First-principles data

fluorine [No. 64], under an applied pressure of 1 GPa by LDA (remark: without LO-TO splitting) -> highest zone-center phonon 955 cm⁻¹
Hf2LiGa [No. 225] by r2SCAN -> electron-phonon coupling constant λ 0.263, electrons' mean free path at 300 K 6.821 nm
LaNiRuSn2 [No. 119] by HSE12s -> density of states within about 0.2 eV of the Fermi level 0.336 states/eV per atom, shear modulus (Hill average) 52.24 GPa, Young's modulus (Hill average) 134.5 GPa, elastic constant C11 163.4 GPa, elastic constant C12 79.25 GPa, elastic constant C13 77.41 GPa
Ba2LaTaO6 [R-3], -2% biaxial strain in the (0001) plane by r2SCAN+D3(BJ)-ATM -> lowest optical phonon at the zone centre (negative if imaginary) -60.16 cm⁻¹, mean electronic relative permittivity 4.321, long-wavelength refractive index (mean over directions) 2.079, birefringence (extraordinary less ordinary index) -0.021
hcp cobalt [No. 194], shear strain of +4.5% between the [1-100] and [0001] directions by LDA -> magnetic moment 1.61 μB per atom; vs experimental value: unstrained Co (P63/mmc): saturation moment per atom 1.716 μB
Re2S2SeTe [No. 156] by HSE06 (remark: doubtful: it includes the strain energy of another functional's geometry) -> formation energy -0.04 eV per atom
Pd3In2S2 [No. 166] by PBEsol -> volume 18.4 Å³ per atom
chalcopyrite cadmium germanium phosphide, (110)-plane biaxial strain: -3%, cell clamped out of plane by HISS -> theoretical band gap 1.98 eV; vs experimental value: CdGeP2 (chalcopyrite, I-42d): band gap 1.72 eV (300 K, direct, undoped)
ZrTa2C [No. 65], +1% (001) biaxial strain by HSE06 (remark: without LO-TO splitting) -> highest zone-center phonon 757 cm⁻¹
SrAgCuGe2 [I-4m2] by HSE06 -> elastic constant C33 120.5 GPa, elastic constant C44 44.85 GPa, Poisson's ratio (Hill average) 0.261, longitudinal speed of sound in a polycrystal 4.293 km/s, transverse speed of sound in a polycrystal 2.443 km/s, elastic Debye temperature 296.4 K
In3AlP3Sb [No. 8] by GAM -> formation energy 0.05 eV per atom
Mg5S3Te2 [I-4m2] by PBEsol -> elastic constant C13 42.35 GPa, elastic constant C33 47.06 GPa, elastic constant C44 19.22 GPa, Poisson's ratio (Hill average) 0.368, longitudinal speed of sound in a polycrystal 4.665 km/s, transverse speed of sound in a polycrystal 2.135 km/s